Simulation summary

trigonal BaSr₂Ti₂SnO₉ (P3m1), neutral Ti-on-Sr antisite (site 1 of 2), cell size N_atoms = 30 by PBE → average nearest-neighbor outward relaxation at the defect site -0.010 angstrom, maximum atomic displacement in the host lattice 0.475 angstrom
Ga2NAs (R3m), S substituting for N, 25% S by PBEsol → mean density of states in a window of roughly ±0.4 eV centred on EF 0.179 states/eV per atom
delta′-dititanium nitride, (001) face, d_slab = 6.6 Å by SevenNet-l3i5 (machine-learned potential) → surface formation energy 1.64 J m-2
Cu (Fm-3m), (111) surface, 4.1 Å film by PBE → mean density of states in a window of roughly ±0.2 eV centred on EF 0.361 states/eV per atom
trigonal Ti₃CN₂ (P3̄m1), (101̄0) face, d_slab = 7.9 Å by LDA → computed bandgap 0.00 eV
monoclinic ordered TiSi₀.₅Ge₀.₅ (C2/m) by LDA → incompressibility 139 GPa
rhombohedral MgPbSSe (R3m) by PET-OMat-S (machine-learned potential) → average volume per atom 23.8 A^3/atom
trigonal Ta₃Nb₂VN₆ (P3) by PBE → volumetric mass density 10.63 g/cm^3, mean NN distance 2.053 angstrom, cell length a 5.185 angstrom, c lattice constant 5.797 angstrom, average nearest-neighbor distance around V (CN = 3) 1.963 angstrom, average nearest-neighbor distance around Nb (CN = 3) 2.100 angstrom
hexagonal MnCo (P6̄m2), (112̄0) face, d_slab = 7.3 Å by WC (remark: doubtful: it includes the strain energy of another functional's geometry) → surface formation energy 4.09 J m-2
Ge2STe (Cm) by HSE06@PBE → computed maximum gap around the Fermi energy 0.632 eV, computed electronic gap between occupied and empty levels 0.632 eV
tetragonal ordered AlAs₀.₅Sb₀.₅ (P4̄m2), Sb-site Se, 1 out of 8 by PBEsol → cell length a 4.159 angstrom, c lattice constant 5.921 angstrom, avg. dopant–NN distance (4 neighbors) 2.552 angstrom, relative variation of the volume per atom -1.567 %
monoclinic InSn₂ (P2₁), (001) face, d_slab = 9.0 Å by MACE-MPA-0 (machine-learned potential) (remark: doubtful) → surface formation energy 0.36 J m-2
hexagonal InC (P6₃/mmc), (0001) face, d_slab = 7.5 Å by revPBE+D3(BJ) → E_vac − EF 4.29 eV
cubic NaBiSe₂ (Fd3̄m), (001) face, d_slab = 15.1 Å by PBE → electron affinity (EA) 3.49 eV
hexagonal V₂NbN₃ (P6̄2m) by PET-OMat-S (machine-learned potential) → enthalpy of formation -1.02 eV/atom
monoclinic ordered Sn₀.₅Ge₀.₅Se₂ (C2/m) by PBE+D3(BJ) (remark: doubtful) → mean density of states in a window of roughly ±0.4 eV centred on EF 0.219 states/eV per atom